We ran r²SCAN on Rh5Fe3 (space group Cmmm, #65) and found that its E_form is -0.1 eV per atom.
We ran r²SCAN on AlZr5Sb2 (space group I4/mcm, #140) and found that its volume-normalized absorption cross section of a small nanosphere in water (400–700 nm) is 17 μm²/μm³ and its volume-normalized absorption cross section of a small nanosphere in water (700–1350 nm) is 6.1 μm²/μm³.
When TiPaCrO6 (space group P-31c, #163) is calculated with r2SCAN+U, the energy above the hull (EAH) is 219 meV per atom, the crystallographic density Dx is 6.81 g/cm³ and the formation energy with SOC is -3.097 eV per atom.
We ran r²SCAN on Mn2La2C2N (space group C2/m, #12) and found that its largest sphere-integrated spin magnetic moment is 2.27 Bohr magnetons.